compound  case  functional  remark  harmonic vibrational frequency [1/cm]  harmonic wavenumber after deuteration (H → D) [1/cm]
(2×1) Si(001) with H termination everywhere else  band of the rock of SiH2 bonded to Cl and Sn (one mode per cell) at the reacting site after the step SiH2Cl2(g) → SiH2Cl* + Cl* (at the two atoms of one dimer (bare Si and bare Sn)), lateral cell size 2.4 nm²  r²SCAN+rVV10  the product may have lower forms  438  335